Simulation summary

LaTaGe (P4/nmm), (100) surface, 8.1 Å film
functional: BEEF-vdW
remark: doubtful: it includes the strain energy of another functional's geometry
E_surf: 1.49 J/m2

PbCdBr2I2 (C2/m)
functional: N12
remark: doubtful: it includes the strain energy of another functional's geometry
heat of formation: -0.71 eV/atom

ordered Cd0.2Zn0.8Se0.2Te0.8 (R3m, no. 160)
functional: r²SCAN+SOC
hole effective mass (harmonic mean over directions): 0.233 m_e

InPt3Rh (Cmcm, no. 63), (001) surface plane, film thickness 7.9 Å
functional: HSE12
average DOS within approximately ±0.2 eV of the Fermi level: 0.438 states/eV per atom

Ca2FP (Pmmn, no. 59), (010) surface plane, film thickness 6.4 Å
functional: r2SCAN
average nearest-neighbor distance ⟨dNN⟩: 2.554 Å
film thickness (nucleus to nucleus): 4.545 Å
min. internuclear distance: 2.275 Å

Pb2As3O6Br (P21/m), Sn substituting for As (site 1 of 3), 1 in 12
functional: r²SCAN+rVV10
total magnetic moment per cell: 1 μB

Ti3V (Cmcm), (010) surface, 8.4 Å film
functional: PBEsol
workfunction: 4.06 eV

CrHfSi (Pnma, no. 62), substitutional Y on the Hf site, 1-in-8 replacement
functional: MS1
average DOS within approximately ±0.4 eV of the Fermi level: 0.449 states/eV per atom

Au2Pt3 (P-3m1, no. 164)
functional: r²SCAN+SOC
average DOS within approximately ±0.4 eV of the Fermi level: 0.822 states/eV per atom

Ag5Cu3 (P-4m2)
functional: r2SCAN
lattice parameter a: 3.914 Å
unit-cell edge length c: 7.949 Å

CsPbI3 (Cmcm)
functional: HSE06
calculated VBM–CBM gap: 3.09 eV

BaHfS3 (Cmcm)
functional: PBEsol
calculated direct band gap: 0.342 eV